| Compound | Symmetry | Case | Theory | Result |
|---|---|---|---|---|
| tetragonal BaLaAu4(100) slab | I-4m2 | film thickness 6.3 Å | r2SCAN | work function 3.30 eV |
| tetragonal Al2SnSe | I-42d | - | PET-OMAD-S+D3(BJ) (machine-learned potential) | bulk modulus 54 GPa |
| orthorhombic SrMgGa | Pnma | - | r2SCAN | density 3.696 g/cm³; mean distance to the nearest neighbour 3.026 Å; lattice constant a 7.972 Å; lattice constant b 4.779 Å; lattice constant c 8.568 Å; mean distance from Ga to its 9 nearest neighbours 3.179 Å |
| SrGa2B2O7 | Cmcm | neutral Ga interstitial, 48-atom cell | PBEsol | net spin moment of the cell 1 μB; largest spin moment on one atom 0.126 μB |